Computed values

formula; case; theory; remark; result
F diffusion along the coincidence interface of Ir(111) with Ti-terminated TiN(111); matched at 16:13 surface cells, rotated by 13.9°, TiN strained by 0.8% and 0.8%; PBEsol; "the same calculation in r2SCAN missed its lab check; an idealized interface"; "ΔE_sub of F relative to the most stable F state there 0.23 eV; E(F_i) − E(most stable F state there) 0.00 eV"
F diffusion along the Rh(111)/N-terminated TiN(111) coincidence interface; lattices matched 16:13 by surface cells, in-plane rotation 13.9°, TiN lattice strained to fit by -0.4% and -0.4%; r²SCAN; "this method missed its lab check; an idealized interface"; "ΔE_sub of F relative to the most stable F state there 0.07 eV; energy difference between the substitutional F–vacancy pair on Rh sites and the most stable state of F there 0.00 eV"